Computed values

ZrHf2C2N in I4mm, no. 107 was studied in PET-MAD-S 1.6 (machine-learned potential), where its bulk elastic modulus equals 213 GPa. Within PBE, rocksalt TaC in Fm-3m, no. 225 is found to have a bulk elastic modulus of 329 GPa. Experimentally, it has a bulk modulus of 330 GPa.